First-principles data

[DFT (r2SCAN)] CuTi(PO4)2 in P21/m, (011) surface, ending in half a plane of O over Cu, half a plane of O and P, from the bulk band edges: electron affinity χ = 6.85 eV
[hybrid DFT (HSE06)] C12H16AgBF4N4O2 in P-4, (001) facet, terminated by 2 H, with 2 H, 2 C, 2 H (out of H2N2), C2O, 2 H, 2 C, 2 N (out of H2N2), 2 F and AgB beneath, from the bulk band edges: electron affinity χ = -1.78 eV
[DFT (r2SCAN)] beta-gallium(III) selenide, (010) facet, Se-terminated, with GaSe beneath, from the bulk band edges: electron affinity χ = 4.02 eV
[hybrid DFT (HSE06)] F6MnSr in R-3m, (11-20) facet, terminated by 2 F, with SrMnF2 beneath, from the bulk band edges: electron affinity χ = 5.66 eV
[DFT (r2SCAN)] cotunnite-type barium fluoride, (001) facet, F-terminated, with Ba beneath, from the bulk band edges: electron affinity χ = -0.78 eV
[DFT (r2SCAN)] AsGe2P3Zn2 in C2, (11-1) facet, ZnGeAsP-terminated, with ZnGeP2 beneath, from the bulk band edges: electron affinity χ = 4.01 eV
[DFT (r2SCAN)] AgAlGe2O6 in C2/c, (110) facet, terminated by a half-occupied layer of O, with a half-occupied layer of O and Ag beneath, from the bulk band edges: electron affinity χ = 5.84 eV
[hybrid DFT (HSE06)] Ba2H6Ru in Fm-3m, (331) facet, terminated by 2 H, with BaH beneath, from the bulk band edges: electron affinity χ = 1.07 eV
[hybrid DFT (HSE06)] Ag2W2O7 (silver ditungstate) in P-1, (011) facet, Ag-terminated, with O beneath, from the bulk band edges: electron affinity χ = 3.72 eV
[DFT (r2SCAN)] CuInSe4Zn2 in I-42m, (110) facet, Se-terminated, with 2 Zn beneath, from the bulk band edges: electron affinity χ = 4.65 eV
[hybrid DFT (HSE06)] LaCuOS in P4/nmm, (100) surface, ending in LaCuOS over LaCuOS, from the bulk band edges: electron affinity χ = 1.44 eV
[DFT (r2SCAN)] AgCuGeHgS4 in I-4, (001) facet, terminated by a half-occupied layer of AgCu, with 2 S beneath, from the bulk band edges: electron affinity χ = 4.68 eV